According to r2SCAN+rVV10, N3NaSi2 (Cmc2_1) has a hole effective mass in the heaviest direction of 4.02 mₑ, an energy separation between the highest and second-highest valence bands at the VBM k-point of 0.60 eV, a minimum interband spacing to the next-higher band over near-edge electron states of 0.56 eV and a minimum VB1–VB2 splitting over states near the VBM of 0.20 eV.
According to an independent-particle absorption spectrum (r2SCAN+rVV10, shifted to HSE06's gap), ClGeSbTe2 (R3m) has a maximum theoretical power conversion efficiency (PCE) of a solar absorber layer 100 nm thick of 29.8 %, a Δn(589 nm) of 0.688, a real refractive index (589 nm) of 5.85 and a calculated offset of the absorption edge above Eg of 0.07 eV.